crystal	symmetry	method	remark	result
CuPtYLa	Amm2	r2SCAN	metallic, and in good metals electrons carry most of the heat	Wiedemann–Franz electronic thermal conductivity at 300 K 22 W/(m K); bulk-to-shear modulus ratio 3.59; compressional wave velocity 3.53 km/s; shear sound velocity 1.59 km/s; mean sound velocity vm 1.79 km/s; ΘD 186 K; minimum phonon thermal conductivity 0.45 W/(m K)
ScSbSe	P4/nmm	r2SCAN	-	dip position in the reflection spectrum 410 nm; dip reflectance 31 %
Al₂Co₃Zr	P4/mmm	r2SCAN	-	average Bader charge of Zr 1.32 e; average Bader charge of Co -1.60 e; average Bader charge of Al 1.73 e
PtAgO₃	R3̄	r2SCAN	-	Re εr at 633 nm wavelength 3.7; imaginary permittivity ε″ at 633 nm 2.2